Simulation summary

According to transition-state theory on r2SCAN+rVV10, benzaldehyde adsorbed on methylated amorphous SiO2 with 2.8 Si-CH3/nm² and 1.4 OH/nm² (model of SiOCH) (1.45 nm² surface unit cell) (remark: not checked against measurements; a lower, reacted state exists; one patch of a glass that a learned potential made; the slab may have a lower form) has a Arrhenius activation energy of molecular desorption (250 °C) of 0.73 eV, a log10 of the prefactor of molecular desorption in s⁻¹ (250 °C) of 17.6, a log10 of the rate constant of molecular desorption in s⁻¹ (150 °C) of 8.8, a log10 of the rate constant of molecular desorption in s⁻¹ (250 °C) of 10.5, a log10 of the rate constant of molecular desorption in s⁻¹ (350 °C) of 11.7 and a log10 of the rate constant of molecular desorption in s⁻¹ (450 °C) of 12.4.